Computed values

Compound	Case	Theory	Remark	Quadrupole coupling C_Q of ¹¹⁵In [MHz]	Field-gradient asymmetry η
amorphous InGaZnO4	In atom (with a share of the trapped electrons; neighbours O at 2.17, 2.19, 2.26, 2.37 and 2.55 Å; nearest metal Ga at 2.79 Å; 3.07 Å from the defect) at interstitial H (charge -1; as a hydroxyl; nearest metals Ga at 2.6 Å, Zn at 2.6 Å, Zn at 2.8 Å, In at 2.9 Å and In at 3.1 Å)	r2SCAN	such values missed their lab check, which had only other elements; a learned potential made the glass; metals trap two of the electrons, and in HSE06 such forms are almost never as stable as charge +1	-225	0.89